Simulation summary

SevenNet-l3i5 (machine-learned potential) predicts that a Si_Al center (site 3 of 3) in AlInPSb (P1, triclinic) (1 in 6) has an energy of substitution of 1.25 eV.
DFT (PBEsol) predicts that a V_In[0] center (site 1 of 3) in GaIn3Sb4 (R3m, rhombohedral) (32-atom cell) has a DOS near E_F (about ±0.4 eV) of 0.324 states/eV per atom.
r²SCAN+D3(BJ) predicts that a sheet of TiOCl (Pmmn) (1 layer) has a cleavage energy E_cl of 0.28 J m⁻².
DFT (PBEsol) gives a (11-20)-oriented surface of BrCa2Cl3 (P-6m2, hexagonal) (11.8 Å film) an ionization potential (IP) of 6.29 eV.
r²SCAN+D3(BJ)-ATM gives S substituting for N (next to 1 In and 3 Sc) in ScInN2 (Pmn21) (1 in 16) (remark: doubtful: it includes the strain energy of another functional's geometry) an energy of substitution of 0.56 eV.
DFT-LDA predicts that a H_i[0] center in AlCNbTi (P-3m1, trigonal) (32-atom cell) has a largest displacement magnitude among host-lattice atoms of 0.076 Å.
PET-OMAD-S (machine-learned potential) predicts that the (010) surface of InGa3As3Sb (Cm) (10.4 Å film) has a specific surface energy of 0.52 J m⁻².
HSEsol predicts that the (100) surface of AlB2N3 (Imm2) (4.1 Å film) has a calculated minimum direct band gap of 2.521 eV.